Simulation summary

* MgRb<sub>2</sub>Cl<sub>2</sub>Br<sub>2</sub> (I4/mmm, No. 139), (100) surface plane, 7.5 Å thick film: TASK ionization potential 5.88 eV
* WMoSSe3, neutral Se vacancy (site 2 of 3) in a sheet, 36-atom cell: optB88-vdW (remark: doubtful) ionization potential 5.77 eV
* brookite (titanium dioxide), (010) surface plane, 4.6 Å thick film: DFT-HSE06 ionization potential 9.15 eV [experimental value: TiO2 (phase not stated): ionisation energy 7.3 eV]
* HgIn<sub>6</sub>Te<sub>4</sub> (P-1, No. 2), (110) surface plane, 8.1 Å thick film: MS-PBEl ionization potential 4.54 eV
* NaF<sub>3</sub> (R-3m, No. 166), (11-20) surface plane, 3.7 Å thick film: DFT-HSE06 ionization potential 10.09 eV
* hafnium disulfide (HfS<sub>2</sub>), two-dimensional crystal: DFT-r2SCAN ionization potential 6.73 eV
* CuCd<sub>2</sub>P<sub>2</sub>O<sub>8</sub> (P-1, No. 2), (001) surface plane, 13.0 Å thick film: HISS ionization potential 8.52 eV
* Ba<sub>3</sub>SiCl<sub>2</sub> (Immm, No. 71), (100) surface plane, 4.7 Å thick film: DFT-PBEsol ionization potential 2.12 eV